First-principles data

We ran r²SCAN on Cu3AgSi2Se6 (P1, no. 1) and found that its energy of mixing ΔE_mix (reference states: Cu2SiSe3 and Ag2SiSe3, both in space group Cm) is 8.438 meV per atom.
When CuAgSiSe3 (P1) is calculated with PBEsol, the energy of mixing ΔE_mix (reference states: Cu2SiSe3 and Ag2SiSe3, both in space group Cm) is -0.210 meV per atom.